orthorhombic magnesium fluoride (No. 60)
functional: r2SCAN+D4
remark: doubtful: it includes the strain energy of another functional's geometry
ΔE relative to the rutile structure: 6.99 meV per atom

orthorhombic magnesium hydride (No. 62)
functional: DFT-LDA
ΔE relative to the rutile structure: 47.63 meV per atom